Task: estimate the r²SCAN+rVV10 result for the reaction Si-O-H* + Ti(OMe)4 → Si-O-Ti(OMe)3* + MeOH (next cycle's ligand exchange; following O-H* + SiCl4 → O-SiCl3* + HCl and then O-SiCl3* + H2O → O-SiCl2(OH)* + HCl and then O-SiCl2(OH)* + H2O → O-SiCl(OH)2* + HCl and then O-SiCl(OH)2* + H2O → O-Si(OH)3* + HCl; the grafted Si is bonded to one O of the surface) on α-cristobalite SiO2(101) with 4.9 single silanols per nm² (1.63 nm² cell).
Answer: highest occupied level of the slab (before the step, relative to vacuum) -7.95 eV, lowest unoccupied level of the slab (before the step, relative to vacuum) -1.39 eV and change in the cell's outward dipole (at the transition state, from the surface before the step) -0.07 e Å

Q: What does r²SCAN+rVV10 give for the reaction O-GaEt2* + H2O → O-GaEt(OH)* + C2H6 (co-reactant's ligand exchange; following O-H* + GaEt3 → O-GaEt2* + C2H6; the grafted Ga is bonded to one O and one OH of the surface) on hydroxylated α-Al$_{2}$O$_{3}$(0001), with 15.3 bridging OH per nm² (1.37 nm² cell)?
A: The highest occupied level of the slab (after the step, with any gaseous product gone, relative to vacuum) is -5.80 eV, the lowest unoccupied level of the slab (after the step, with any gaseous product gone, relative to vacuum) is -0.84 eV and the change in the cell's outward dipole (after the step, with any gaseous product gone, from the surface before the step) is 0.17 e Å.

Task: estimate the r²SCAN+rVV10 result for the etch step (*N)2(*NH)SiF + CHF3(g) → (*N)2SiF2 + *NH(CHF2) (CHF3 breaking the Si-N back bond (to *NH)) on F/NH-terminated a-Si$_{3}$N$_{4}$ (4.3 F/nm², 4.3 NH/nm²) (at the Si that starts bonded to F at 1.59, N at 1.69, N at 1.80 and N at 1.84 Å, whose 1.69 Å bond breaks, 1.16 nm² cell) (remark: one patch of a glass that a learned potential made; one site of one small amorphous model; the surface is metastable, as it has a lower form).
Answer: highest occupied level of the slab (before the step, relative to vacuum) -6.24 eV and lowest unoccupied level of the slab (before the step, relative to vacuum) -2.20 eV

Task: estimate the r²SCAN+rVV10 result for the etch step *NH + HI(g) → I (held as an anion, near the surface but with no covalent bond to it) + *NH-H (HI splitting its H-I bond) on slab of AlN(10-10) with one OH adsorbed at each top-layer Al site and one H at each top-layer N site (0.93 nm² cell) (remark: the surface is metastable, as it has a lower form).
Answer: highest occupied level of the slab (before the step, relative to vacuum) -6.95 eV and lowest unoccupied level of the slab (before the step, relative to vacuum) -1.85 eV

Q: What does r²SCAN+rVV10 give for the etch step (*Si)2(*SiF)SiF + NF3(g) → (*Si)(*SiF)SiF2 + *Si(NF2) (NF3 breaking the Si-Si back bond) on Si(100)-(2×1):F with one F per dimer atom (1.18 nm² cell) (remark: its k-points omit Γ, so the gap may be too wide)?
A: The highest occupied level of the slab (before the step, relative to vacuum) is -6.77 eV and the lowest unoccupied level of the slab (before the step, relative to vacuum) is -5.34 eV.

Q: What does r²SCAN+rVV10 give for the etch step (*Ge)GeH3 + HF(g) → *GeH + GeH3F(g) (HF breaking the last Ge-Ge back bond) on Ge(111), with one H on each top Ge atom (1.25 nm² cell) (remark: its k-points omit Γ, so the gap may be too wide)?
A: The highest occupied level of the slab (before the step, relative to vacuum) is -4.68 eV, the lowest unoccupied level of the slab (before the step, relative to vacuum) is -3.19 eV and the highest occupied level of the slab (after the step, with any gaseous product gone, relative to vacuum) is -4.69 eV.